{"formula": "Ni3Pt", "sg": "I4/mmm", "case": "(101) surface, ending in Ni over Ni and Pt", "xc": "DFT-r2SCAN", "electron work function [eV]": 4.28}
{"formula": "tetragonal BaNi₂As₂", "case": "(101) surface plane, a half layer of Ba termination above Ni", "xc": "DFT-r2SCAN", "electron work function [eV]": 2.48}
{"formula": "Y₁₁Sn₁₀", "sg": "I4/mmm", "case": "(110) surface plane, 2 Sn termination above YSn₂", "xc": "DFT-r2SCAN", "electron work function [eV]": 3.99}
{"formula": "MoPt₂Si₃", "sg": "Pmc2₁", "case": "(010) surface plane, Pt termination above Si", "xc": "DFT-r2SCAN", "electron work function [eV]": 3.73}
{"formula": "Gd₃ZnO", "sg": "Pm-3m", "case": "(111) surface plane, Gd₃Zn termination above O", "xc": "DFT-r2SCAN", "electron work function [eV]": 3.51}
{"formula": "Ba8IrPt2Au", "sg": "Cmmm", "case": "(001) surface, ending in half a plane of Ba2Au over Pt", "xc": "DFT-r2SCAN", "electron work function [eV]": 2.25}
{"formula": "TiMoC₂", "sg": "R-3m", "case": "(10-14) surface plane, TiMoC₂ termination above TiMoC₂", "xc": "DFT-r2SCAN", "electron work function [eV]": 3.88}
{"formula": "half-Heusler ScNiBi", "case": "(100) surface plane, a half layer of Ni termination above ScBi", "xc": "DFT-r2SCAN", "electron work function [eV]": 3.47}
{"formula": "La6Ge2Te3Se", "sg": "C2/m", "case": "(11-2) surface, ending in La6Ge2Te3Se over La6Ge2Te3Se", "xc": "r2SCAN+rVV10", "electron work function [eV]": 3.01}
{"formula": "breithauptite (nickel monoantimonide)", "case": "(10-11) surface plane, a half layer of Ni termination above Sb", "xc": "DFT-r2SCAN", "electron work function [eV]": 4.56}
{"formula": "AgCr2S4", "sg": "Fd-3m", "case": "(100) surface, ending in 2 S over 2 Cr", "xc": "DFT-r2SCAN", "electron work function [eV]": 5.96}
{"formula": "SrHgSn", "sg": "P6₃mc", "case": "(10-10) surface plane, HgSn termination above HgSn", "xc": "DFT-r2SCAN", "electron work function [eV]": 4.64}
{"formula": "La₂RhSi₃", "sg": "P6/mmm", "case": "(0001) surface plane, a half layer of La termination above RhSi₃", "xc": "DFT-r2SCAN", "electron work function [eV]": 1.76}
{"formula": "Y6PtSe2S3", "sg": "C2/m", "case": "(001) surface, ending in Y over S", "xc": "DFT-r2SCAN", "electron work function [eV]": 2.72}
{"formula": "Sc₂Mg₂CuAgAu₂", "sg": "P-4m2", "case": "(100) surface plane, ScMgAgAu termination above ScMgCuAu", "xc": "DFT-r2SCAN", "electron work function [eV]": 3.87}
{"formula": "W7Mo", "sg": "Im-3m", "case": "(100) surface, ending in 4 W over W3Mo", "xc": "DFT-r2SCAN", "electron work function [eV]": 4.14}
{"formula": "ScMn₂", "sg": "Cmcm", "case": "(010) surface plane, Mn termination above 2 Sc", "xc": "DFT-r2SCAN", "electron work function [eV]": 3.61}
{"formula": "CuS₂ (copper disulphide)", "sg": "Pnnm", "case": "(100) surface plane, S termination above Cu", "xc": "DFT-r2SCAN", "electron work function [eV]": 5.32}
{"formula": "Mg2CoRh5B2", "sg": "P4/mbm", "case": "(210) surface, ending in Rh2B2 over Rh", "xc": "DFT-r2SCAN", "electron work function [eV]": 4.96}
{"formula": "ZnMn₂S₄", "sg": "Fd-3m", "case": "(110) surface plane, a half layer of S termination above ZnMnS₂", "xc": "DFT-r2SCAN", "electron work function [eV]": 5.78}
{"formula": "EuAl2Ge", "sg": "Pnma", "case": "(210) surface, ending in Al over Ge", "xc": "DFT-r2SCAN", "electron work function [eV]": 3.94}
{"formula": "Ce3Tl5", "sg": "Cmcm", "case": "(110) surface, ending in 2 Tl over 2 Ce", "xc": "DFT-r2SCAN", "electron work function [eV]": 3.47}
{"formula": "Y₁₀Ge₃Sb₃", "sg": "P-62m", "case": "(10-10) surface plane, GeSb termination above 2 Y", "xc": "DFT-r2SCAN", "electron work function [eV]": 3.92}
{"formula": "Ag₃VSe₃S", "sg": "R3m", "case": "(0001) surface plane, 3 Ag termination above S", "xc": "r2SCAN+rVV10", "electron work function [eV]": 5.96}
{"formula": "La₃V₂N₆", "sg": "I4/mmm", "case": "(101) surface plane, VN termination above N", "xc": "DFT-r2SCAN", "electron work function [eV]": 3.01}
{"formula": "Zr₂VMo₃", "sg": "R-3m", "case": "(10-11) surface plane, Zr termination above Mo", "xc": "DFT-r2SCAN", "electron work function [eV]": 3.37}
{"formula": "TbMgCo₄", "sg": "F-43m", "case": "(111) surface plane, a half layer of Co termination above Mg", "xc": "DFT-r2SCAN", "electron work function [eV]": 3.35}
{"formula": "ScCrPd₆", "sg": "P4/mmm", "case": "(100) surface plane, ScCrPd₂ termination above 4 Pd", "xc": "DFT-r2SCAN", "electron work function [eV]": 4.27}
{"formula": "Mn₂FeGe₃", "sg": "Cmmm", "case": "(110) surface plane, Ge termination above MnFe", "xc": "DFT-r2SCAN", "electron work function [eV]": 4.36}
{"formula": "Sr₅Ge₃", "sg": "I4/mcm", "case": "(001) surface plane, a half layer of Ge termination above 2 Sr", "xc": "DFT-r2SCAN", "electron work function [eV]": 3.55}
{"formula": "perovskite calcium ferrate(IV)", "sg": "Pnma", "case": "(100) surface plane, 2 O termination above Ca", "xc": "DFT-r2SCAN", "electron work function [eV]": 5.80}
{"formula": "LaCu13", "sg": "Fm-3c", "case": "(111) surface, ending in 3 Cu over Cu", "xc": "DFT-r2SCAN", "electron work function [eV]": 4.33}